Simulation summary

With r²SCAN, we obtain for Sn$_{2}$Th$_{2}$N$_{2}$S$_{3}$ (R$\bar{3}$m, rhombohedral) a CBM effective mass of 0.87 m0. Calculations on Sn$_{2}$CuNa$_{3}$S$_{6}$ (P6$_{3}$, hexagonal) with r²SCAN yield a static dielectric constant ε$_{0}$ of 13.5. Calculations on BaSbTe$_{2}$ (P4/mmm, tetragonal) with PBEsol yield a mean atomic volume of 30.8 Å³ per atom. With rev-vdW-DF2, we obtain for TaBr$_{2}$F$_{2}$ (Immm, orthorhombic) a mean atomic volume of 21.7 Å³ per atom.